First-principles data

| Compound | System | Functional | Remark | Electronic adsorption energy ΔE<sub>ads</sub>, exothermic negative [eV] |
|---|---|---|---|---|
| AlMe3 adsorbed on amorphous SiO2 with 4.1 OH per nm² | adsorbed as the whole molecule, 0.69 per square nanometre | RPBE-D3//r2SCAN+rVV10 | the same calculation in r2SCAN+rVV10 missed its lab check; one small patch, and a learned potential made the glass; counts from the monomer, though the vapour can be largely dimers; the surface is metastable, as it has a lower form; at best metastable, as a reacted form is lower in r2SCAN+rVV10 | -0.88 |